First-principles data

Formula	Space group	Case	Functional	Remark	Result
WP2	C2/m	As substituting for P (8-fold site), 1 in 24	r2SCAN meta-GGA	-	cell length a 8.513 Å; lattice parameter b 3.197 Å; c lattice constant 7.485 Å; mean dopant–neighbour distance over the 8 closest atoms 2.678 Å; atomic volume change ΔΩ/Ω0 0.644 %
HfTiO4	I41md	-	PET-OMat-S+D3(BJ) (machine-learned potential)	-	average volume per atom 12 A^3/atom
InGa2P3(10-10)	P6_3mc	thickness t = 3.4 Å	r2SCAN meta-GGA	-	E_vac − E_VBM 5.5 eV
Nb2WCrN2	P4mm	(110) surface, 6.5 Å film	r2SCAN meta-GGA	doubtful	calculated bandgap energy 0.0 eV
SrAl2Si2	-	thin film exposing the (11-20) face, ~8 Å thick, indexed on the ordered crystal's axes, outermost Sr replaced by Ca	DFT (PBE)	-	E_vac − E_VBM 4.1 eV
ordered MgSe0.5S0.5	Cm	-	DFT (PBEsol)	-	average volume per atom 24 A^3/atom
Na2BaSi4	Ima2	-	BLYP	doubtful: it includes the strain energy of another functional's geometry	ΔEf -0.2 eV atom⁻¹
TiWO5(100)	Pmn2_1	thickness t = 7.6 Å	DFT (PBE)	-	E_vac − E_VBM 6.9 eV
Rb2SnBrCl5	I4mm	-	DFT (PBEsol)	-	average volume per atom 29 A^3/atom
ordered Ge1.5Si1.5N4	R-3m	neutral N vacancy (next to 3 Ge and 1 Si), vs. pure elements, 28 atoms/cell	LAK	doubtful: it includes the strain energy of another functional's geometry	E_form 4.4 eV
InGa2Al2As5	R3m	-	DFT (PBEsol)	-	lowest zone-centre optic mode frequency (negative when imaginary) 37.96 cm-1
ordered Hf0.5Zr0.5Si2(100)	Pmma	thickness t = 5.5 Å	DFT (PBE)	-	workfunction 4.3 eV